First-principles data

## Ca3AsCl3 (Pm-3m)
HSE06@PBE results
calculated direct band gap: 2.832 eV

## hexagonal InN, +1.5% biaxial strain in the (0001) plane
PBEsol results
ε⊥ (normal to the (0001) plane): -1.222 %

## tetragonal TiSiC2 (No. 115), -2.4% biaxial strain in the (110) plane, other dimensions held
r²SCAN results
calculated band gap: 0.89 eV

## Zn2SSe (P3m1)
Stillinger-Weber (force field) results
cell volume per atom: 21.4 Å³ per atom